Computed values

MACE-MPA-0 (machine-learned potential) run on Pb2TiHfO6 (Pmm2), O_i[0] center, 30-atom cell, from the pure elements finished: formation energy = 1.0 eV
WC run on Ga2AlN2P (Cm) finished: heat of formation = -0.6 eV per atom
LDA run on CdHg2Zn2Te5 (Imm2), V_Te[0] center (next to 4 Zn), 30-atom cell, from the pure elements (remark: doubtful: it includes the strain energy of another functional's geometry) finished: formation energy = 3.3 eV
MACE-MPA-0 (machine-learned potential) run on SnHfSiO6 (P2) finished: average volume per atom = 20 Å3/atom